## bare a-HfO2 slab, etch step SOCl2(g) → Cl (on 1 Hf) + SOCl (on 1 Hf and 1 O) (SOCl2 breaking its S-Cl bond), 1.19 nm² cell
r²SCAN+rVV10 results
remark: one patch of a glass that a learned potential made
zero-point correction to the activation barrier (from the adsorbed state): -0.01 eV
zero-point correction to the transition-state energy (relative to the separated reactants): 0.01 eV
zero-point correction to the adsorption energy before reaction: 0.02 eV
zero-point correction to the reaction energy (from the separated reactants to the product): 0.04 eV

## aqueous reaction with reactants HF and Si(SiH3)2(OSiH3)2 and products SiF(SiH3)(OSiH3)2 and SiH4, undissociated molecules at 1 mol/L in pure water, no explicit solvent
ωB97M-V/SMD//B3LYP-D4 results
remark: checked against only a few measurements; the continuum hydrates HF too weakly
Gibbs energy of reaction at 25 °C: -164.1 kJ/mol
electronic energy of reaction: -157.4 kJ/mol

## the intermediate in the aqueous cleavage of the Ta-O bond of TaO(OH)2-OTaO(OH)2 (a cluster model of Ta2O5) by F⁻, 3 further explicit waters, etchant at 1 mol/L, a path on which the metal first binds the new group; at this point: with the bond whole and a new group other than water on the metal
B3LYP-D4/C-PCM results
Ta-O distance (bond to the leaving group): 1.909 Å
Ta-F distance (new bond): 1.986 Å
angle between the new bond and the bond to the leaving group: 163 degrees

## a (111) superlattice of perovskite SrTiO3 and LaAlO3, 2 and 2 cation planes in turn, stress-free, space group R3, pseudocubic axes a ≤ b ≤ c
PBEsol on r²SCAN+rVV10 geometries results
remark: not checked against measurements; functionals give different space groups
mean Born effective charge of Ti along a: 6.00 e
mean Born effective charge of Ti along b: 5.99 e
mean Born effective charge of Ti along c: 6.00 e
mean Born effective charge of Al along a: 3.42 e
mean Born effective charge of Al along b: 3.42 e
mean Born effective charge of Al along c: 3.42 e

## monoclinic gallium oxide, P-on-O substitution (P_{O}), charge +2, spin 1/2, on the O site with 3 Ga at a mean 1.91 Å, about C1 symmetry, nucleus: O with 3 Ga at 1.85 to 1.95 Å, 2.76 Å from the atom with the most spin
HSE06 results
remark: this charge is never the stable one
principal ¹⁷O hyperfine value (smallest in size): -11.8 MHz
principal ¹⁷O hyperfine value (middle in size): -12.1 MHz
principal ¹⁷O hyperfine value (largest in size): -31.8 MHz
core-polarization part of the isotropic ¹⁷O hyperfine coupling: 5.11 MHz

## hcp Ru(0001)/7 S atoms per nm²/hcp Ru(0001) junction, listed from the bottom up, close-packed rows parallel
PBEsol + Landauer transport results
remark: the same calculation in r2SCAN missed its lab check on sharp joins of pure metals; an idealized interface; a lower structure may exist
specific resistance: 0.768 fΩ m²
mean electron reflection probability: 56.5 %
Landauer conductance per area: 0.7353 ×10¹⁵ S/m²

## amorphous InGaZnO4, O atom (bonded to 4 Zn; 3.27 Å from the defect) at an O vacancy (charge +2; the missing O was bonded to 2 In and 2 Zn; nearest metals Zn at 2.2 Å, In at 2.4 Å, In at 2.4 Å, Ga at 3.0 Å and Zn at 3.5 Å)
r2SCAN results
remark: such values missed their lab check; a learned potential made the glass; includes a lasting rearrangement of the glass
quadrupole coupling C_Q of ¹⁷O: 2.82 MHz
field-gradient asymmetry η: 0.64

## amorphous In-Ga-Zn oxide (In:Ga:Zn = 3:1:2), Zn atom (bonded to 4 O at 1.90 to 2.05 Å) (the lower in coupling of 2 such), defect-free, quenched sample 4
HSE06 on r²SCAN geometries results
remark: such values missed their lab check; a learned potential made the glass; the sign means little, as η is near 1
quadrupole coupling C_Q of ⁶⁷Zn: -20.0 MHz